First-principles data

Crystal & Symmetry & Case & Theory & Remark & Result \\
\hline
O$_{3}$ adsorbate on a clean amorphous HfO$_{2}$ substrate & - & coverage 0.84 per nm², intact & HSE06-D3//r2SCAN+rVV10 & not checked against measurements; one small patch, and a learned potential made the glass & binding energy to the surface (negative if bound) -1.23 eV \\
monoclinic (P21/c) Hf0.5Zr0.5O2 with Tb on 6.25% of the cation sites and compensating vacancies on 1.56% of the O sites & - & stress-free, one quasi-random Hf15Zr15Tb2O63 cell & PBEsol & not checked against measurements & shortest lattice parameter of the pseudocubic cell 5.150 angstrom; pseudocubic lattice parameter b$_{pc}$, with a$_{pc}$ ≤ b$_{pc}$ ≤ c$_{pc}$ 5.202 angstrom; pseudocubic long-axis length 5.313 angstrom \\
a-La$_{2}$O$_{3}$ & - & reaction La-O + NH3 → La-NH2 + H-O of one molecule with one La-O bond, mean over 3 typical bonds & PBE0-D3(BJ) on r2SCAN+rVV10 geometries & barely checked against measurements; a learned potential made the glass; probably about 0.2 eV too low, to judge by coupled cluster on molecules; the search is unsure in glasses with a metal; at some sites the attacked bond doesn't fully break; at some sites a higher saddle may lie on the way; at some sites it includes a lasting rearrangement of the glass & saddle-point energy (isolated molecule + pristine glass taken as zero) 0.94 eV \\
1.5% biaxially compressed SiO$_{2}$/Si(001) & - & Si dangling bond (backed by three O) (charge 0; spin moment 1 μB; 3.3 Å into the amorphous SiO2 from the interface; nearest its centre are Si at 0.0 Å, O at 1.6 Å and O at 1.6 Å) in a stack & PBEsol on HSE06 geometries & atoms' shifts narrowly missed their lab check; one small model of the interface & defect-induced O 1s XPS binding energy shift in the initial-state approximation, averaged over 2 atoms located 3.5 Å from the center of the defect 0.04 eV; defect-induced initial-state O 1s core-level shift for one atom 3.6 Å from the defect center -0.01 eV; defect-induced initial-state O 1s core-level shift for one atom 3.7 Å from the defect center 0.05 eV; defect-induced initial-state Si 2p core-level shift for one atom 3.7 Å from the defect center 0.03 eV; defect-induced initial-state O 1s core-level shift for one atom 3.8 Å from the defect center 0.02 eV; defect-induced O 1s XPS binding energy shift in the initial-state approximation, averaged over 3 atoms located 3.9 Å from the center of the defect 0.00 eV \\
Ge & Fd$\bar{3}$m & ordered alloy formed by replacing 1 out of every 8 Ge atoms with Sn, neutral Ge7Sn cell of symmetry P-43m, in shear on (111) along [11-2], other stresses relaxed & r2SCAN & - & strain energy at 21% shear strain 103.5 meV/atom; strain energy at 24.5% shear strain 132.0 meV/atom; strain energy at 28% shear strain 160.6 meV/atom; strain energy at 31.5% shear strain 189.3 meV/atom; strain energy at 35% shear strain 217.8 meV/atom \\
ZnTe (F-43m) with I on 6.25% of the Te sites (1.1×10²¹ cm⁻³) & - & periodic array of neutral dopants, at the undoped r2SCAN+rVV10 lattice, no spin-orbit coupling & r2SCAN & the same calculation in HSE06 missed its lab check & computed E$_{g}$(charged) − E$_{g}$(neutral) for the undoped host with as many extra electrons in jellium -0.015 eV \\
amorphous In-Ga-Zn-O (In:Ga:Zn = 3:2:1) & - & O atom (neighbours In at 2.08 Å (which has 4 O), In at 2.10 Å (6 O), In at 2.11 Å (5 O), In at 2.23 Å (6 O); 2.82 Å from the defect) at an O vacancy (charge +2; the missing O was bonded to 4 In; nearest metals In at 2.4 Å, In at 2.6 Å, In at 2.6 Å, In at 2.7 Å and Ga at 3.8 Å), 1 eV broadening, energy scale calibrated to ZnO's measured peak & r2SCAN with a full core hole & not checked against measurements; a learned potential made the glass & O K-edge absorption cross section at the 1st of 4 peaks 0.79 Mb; O K-edge XAS peak cross-section (peak 2 of 4) 0.88 Mb; O K-edge XANES peak cross-section (peak 3 of 4) 0.84 Mb; O K-edge absorption cross section at the 4th of 4 peaks 0.70 Mb \\
gas-phase reaction RuClF4 + HCl → RuCl2F3 + HF & - & - & transition-state theory with Eckart tunneling on CCSD(T)//ωB97X-D3(BJ) & the same calculation in ωB97M-V missed its lab check on rates; overstated, as the saddle lies below the reactants; its basis overbinds saddles with such heavy atoms, so the barrier is probably too low & log10(k$_{∞}$/cm³ molecule⁻¹ s⁻¹) at 100 °C -9.8; log10(k$_{∞}$/cm³ molecule⁻¹ s⁻¹) at 200 °C -10.4; log10(k$_{∞}$/cm³ molecule⁻¹ s⁻¹) at 300 °C -10.9; log10(k$_{∞}$/cm³ molecule⁻¹ s⁻¹) at 400 °C -11.1 \\